First-principles data

With r2SCAN, we obtain for substitutional P on the Si site at the CoSi₂(111)/3C-SiC(111) coincidence interface (both sides Si-terminated) (one impurity atom per 1.10 nm², near-coincidence match of 9:13 surface cells, in-plane rotation 13.9°, misfit accommodated by straining SiC 1.5% and 1.5%) (remark: this method missed its lab check; an idealized interface, with no sites tried inside the SiC; includes a transfer of charge that parted faces wouldn't have) an effect of solute on work of separation, per solute atom, Rice-Wang (positive = cohesion-enhancing, negative = embrittling), SiC-side fracture surface carrying the solute of 0.24 eV and a W_sep(segregated) − W_sep(clean) per unit area, solute on the SiC fracture surface of 0.03 J/m².
Calculations on Hf₀.₅Zr₀.₅O₂:(Y,Ta) in the polar Pca2₁ phase, on 6.25% and 6.25% of cation sites respectively ((001) film, equibiaxial strain -2%, one SQS realization (Hf₁₄Zr₁₄Y₂Ta₂O₆₄), lowest unconstrained path found for polarization switching in 32 f.u.) with PBEsol (remark: not checked against measurements; the path passes a structure below both polar states) yield an activation barrier for ferroelectric switching of 30.8 meV per formula unit.